Simulation summary

Nb-doped (10-11)[1-210] symmetric tilt GB in hcp Ru, one solute atom per 0.66 nm² | r2SCAN (remark: not checked against measurements) | free-surface segregation energy from a substitutional site in bulk Ru (negative if bound) (solute left where the cleavage finds it) -0.21 eV